According to PBEsol, LaB6 [Pm-3m] (+1.5% biaxial strain in the (001) plane) has a density of states within about 0.2 eV of the Fermi energy of 0.132 states/eV per atom, a strain energy per atom of 6.854 meV atom⁻¹ and a mean in-plane normal stress in the tension-positive convention of 7.176 GPa.
At the PBE level, hexagonal Co3ZrB2 [P6/mmm] shows a density of states within about 0.2 eV of the Fermi energy of 0.563 states/eV per atom.
According to r²SCAN+rVV10, orthorhombic Ru2CaSrO6 [Imm2] has a density of states within about 0.2 eV of the Fermi energy of 0.285 states/eV per atom, an electron spin polarization in an energy window around EF of -99.87 % and a largest atomic spin magnetic moment of 1.459 μB.
According to PBEsol, hexagonal Ga4Ag [P-6m2] has a density of states within about 0.2 eV of the Fermi energy of 0.330 states/eV per atom.
According to PBEsol, double perovskite MoTiSr2O6 [Fm-3m] (at the lattice parameters of Sr2MnMoO6) has a density of states within about 0.2 eV of the Fermi energy of 0.288 states/eV per atom.
At the PW91 level, Co4AlGe [P-6m2] shows a density of states within about 0.2 eV of the Fermi energy of 1.604 states/eV per atom, an electron spin polarization in an energy window around EF of -62.04 % and a largest atomic spin magnetic moment of 1.041 μB.
At the r2SCAN level, MoN [P63/mmc] shows a density of states within about 0.2 eV of the Fermi energy of 0.354 states/eV per atom.
According to PBE, orthorhombic TiWO4 [Cmmm] (at 2 gigapascals) has a density of states within about 0.2 eV of the Fermi energy of 0.587 states/eV per atom.
According to PBE, NaIn [C2/m] has a density of states within about 0.2 eV of the Fermi energy of 0.452 states/eV per atom.
According to vdW-DF-cx, orthorhombic NiCoFeMn [Pmm2] has a density of states within about 0.2 eV of the Fermi energy of 1.220 states/eV per atom, an average vF of 2.240 10⁵ m/s, an electron spin polarization in an energy window around EF of 27.73 % and a largest atomic spin magnetic moment of 2.173 μB.
At the revPBE level, a sheet of Bi2TiZrBr2 shows a density of states within about 0.2 eV of the Fermi energy of 0.637 states/eV per atom, an electron spin polarization in an energy window around EF of 11.41 % and a largest atomic spin magnetic moment of 0.325 μB.
According to LDA, HfPt2Se6 [P-3m1] (+0.5% uniaxial strain along [1-100]) has a density of states within about 0.2 eV of the Fermi energy of 0.145 states/eV per atom.
At the PBEsol level, hexagonal ScTe [P6_3/mmc] (+3% [0001] uniaxial strain) (remark: doubtful: the average over energy may be far from the value at the Fermi level itself, and can even change the other way) shows a density of states within about 0.2 eV of the Fermi energy of 0.585 states/eV per atom.
At the PW91 level, RuNiAl3 [I4mm] (at 5 GPa) shows a density of states within about 0.2 eV of the Fermi energy of 0.314 states/eV per atom.
At the PBE level, monoclinic NiPdCo5 [Cm] shows a density of states within about 0.2 eV of the Fermi energy of 1.129 states/eV per atom, an electron spin polarization in an energy window around EF of -73.75 % and a largest atomic spin magnetic moment of 1.780 μB.
At the PBE+D3(BJ) level, half-Heusler SnAuMg [F-43m] (at 3 gigapascals) shows a density of states within about 0.2 eV of the Fermi energy of 0.317 states/eV per atom and an average vF of 10.84 10⁵ m/s.
According to r2SCAN, trigonal Mo2WHfN4 [P3m1] (at 7.5 gigapascals) has a density of states within about 0.2 eV of the Fermi energy of 0.336 states/eV per atom.
According to PBEsol, orthorhombic NiPdFe [Imm2] has a density of states within about 0.2 eV of the Fermi energy of 0.729 states/eV per atom, an average vF of 3.721 10⁵ m/s, an electron spin polarization in an energy window around EF of -57.06 % and a largest atomic spin magnetic moment of 2.854 μB.
According to vdW-DF-cx, AlPSe3 [R-3] has a density of states within about 0.2 eV of the Fermi energy of 0.584 states/eV per atom.
At the rev-vdW-DF2 level, monoclinic Zr3HfN4 [C2/m] shows a density of states within about 0.2 eV of the Fermi energy of 0.309 states/eV per atom.
At the PBE level, tetragonal NiCoSi2 [P4/mmm] shows a density of states within about 0.2 eV of the Fermi energy of 0.531 states/eV per atom and an average vF of 4.030 10⁵ m/s.
According to MS2, IrNi3Ge2Si2 [Pm] has a density of states within about 0.2 eV of the Fermi energy of 0.269 states/eV per atom.
At the WC level, trigonal GaInSbAs3 [P3m1] shows a density of states within about 0.2 eV of the Fermi energy of 0.178 states/eV per atom.
According to r2SCAN, orthorhombic Hf2CSi [Imm2] has a density of states within about 0.2 eV of the Fermi energy of 0.683 states/eV per atom and an average vF of 3.427 10⁵ m/s.
At the PBEsol level, a sheet of Ta2AgS4 shows a density of states within about 0.2 eV of the Fermi energy of 0.335 states/eV per atom.
According to PBE, rhombohedral AgAl [R-3m] (at the lattice parameters of AlCu) has a density of states within about 0.2 eV of the Fermi energy of 0.303 states/eV per atom and an average vF of 8.405 10⁵ m/s.
According to PBEsol, trigonal Bi2SnInCu2Pd2 [P3m1] (shear strain of +3.38% between the [1-100] and [0001] directions) has a density of states within about 0.2 eV of the Fermi energy of 0.353 states/eV per atom, a strain energy per atom of 3.631 meV atom⁻¹ and a stress in shear of 1.697 GPa.
At the PBE+D4 level, cubic LaH2 (CaF2-type starting structure) shows a density of states within about 0.2 eV of the Fermi energy of 0.286 states/eV per atom and an average vF of 5.562 10⁵ m/s.
According to PBE+D3(BJ), trigonal PtHfSe3Te [P3m1] (-2% biaxial strain parallel to (0001)) has a density of states within about 0.2 eV of the Fermi energy of 0.220 states/eV per atom, a strain energy per atom of 8.537 meV atom⁻¹ and a mean in-plane normal stress in the tension-positive convention of -2.887 GPa.
According to WC, cubic RhNb3 [Pm-3n] has a density of states within about 0.2 eV of the Fermi energy of 0.776 states/eV per atom.
At the LDA+SOC level, trigonal Sn5Si3 [P3m1] (at 2 gigapascals) shows a density of states within about 0.2 eV of the Fermi energy of 0.192 states/eV per atom.
At the PBEsol level, HfVO4 [R-3m] shows a density of states within about 0.2 eV of the Fermi energy of 0.493 states/eV per atom, an electron spin polarization in an energy window around EF of 100 % and a largest atomic spin magnetic moment of 1.058 μB.